{"compound": "RhPtZnIn", "space_group": "F-43m", "method": "r2SCAN", "interband contribution to ε2 at 3 eV": 13, "interband contribution to ε2 at 5 eV": 6.8}
{"compound": "tetragonal Al6Y", "space_group": "P4/nbm", "method": "r2SCAN", "interband contribution to ε2 at 0.5 eV": 73, "interband contribution to ε2 at 0.75 eV": 75, "interband contribution to ε2 at 1 eV": 54, "interband contribution to ε2 at 1.25 eV": 47, "interband contribution to ε2 at 1.5 eV": 40, "interband contribution to ε2 at 2 eV": 34}